Computed values

| Crystal | Space group | Functional | Remark | Result |
|---|---|---|---|---|
| Al1 In1 Te2 | Cm, #8 | r²SCAN | - | average electron effective mass 0.31 mₑ |
| Sc2OsPd | P4/mmm | LDA | doubtful | Fermi velocity averaged over the Fermi surface 5.137 10⁵ m/s |